{"formula": "Au2 Hg2 Pb3 Sb4", "sg": "P3̄m1, No. 164", "xc": "DFT (PBEsol)", "remark": "doubtful: the average over energy may be far from the value at the Fermi level itself, and can even change the other way", "density of states within about 0.4 eV of the Fermi level [states/eV per atom]": 0.354}
{"formula": "Au2 Ni2 Sn3", "sg": "Amm2, No. 38", "xc": "HSE06 hybrid DFT", "volume [Å³/atom]": 18.9}
{"formula": "AuPd4Sb", "sg": "R-3m", "xc": "optB86b-vdW", "density of states within about 0.2 eV of the Fermi level [states/eV per atom]": 0.396}
{"formula": "Au1 Rh1 Ta1", "sg": "I4mm, No. 107", "xc": "MVS", "reflectance at 589 nm [%]": 46.38, "refractive index at 589 nm": 4.495, "extinction coefficient at 589 nm": 1.827, "refractive index at 193 nm": 1.491, "extinction coefficient at 193 nm": 2.220}